Calculated properties

- BaErCuS3 [Cmcm]: DFT-r2SCAN mean polar LO phonon energy 30 meV
- Sc2Se2S [Immm]: DFT-r2SCAN mean polar LO phonon energy 41 meV
- tetragonal NaMgAs [P4/nmm]: DFT-r2SCAN mean polar LO phonon energy 23 meV
- Pr2O2Se [P-3m1]: DFT-r2SCAN mean polar LO phonon energy 49 meV
- orthorhombic Ba2VN3 [Cmce]: DFT-r2SCAN mean polar LO phonon energy 43 meV
- orthorhombic BaY2Se4 [Cmcm]: r2SCAN+rVV10 and r2SCAN mean polar LO phonon energy 24 meV
- TeO3 [R-3c]: DFT-r2SCAN mean polar LO phonon energy 70 meV
- rhombohedral TlNdS2 [R-3m]: r2SCAN+rVV10 and r2SCAN mean polar LO phonon energy 29 meV
- monoclinic SrP2 [P2_1/c]: DFT-r2SCAN mean polar LO phonon energy 22 meV
- YTiSbO6 [P-31c]: DFT-r2SCAN mean polar LO phonon energy 73 meV
- monoclinic In4P6N12S [Cm]: DFT-r2SCAN mean polar LO phonon energy 55 meV
- CdVO3Cl [Pnma]: DFT-r2SCAN mean polar LO phonon energy 50 meV
- orthorhombic trilithium heptaphosphide [P2_12_12_1]: DFT-r2SCAN mean polar LO phonon energy 32 meV
- ZnTiN2 [I-42d]: DFT-r2SCAN mean polar LO phonon energy 87 meV
- MgTe6O13 [R-3]: DFT-r2SCAN mean polar LO phonon energy 54 meV
- trigonal SnSb2O6 [P-31m]: DFT-r2SCAN mean polar LO phonon energy 40 meV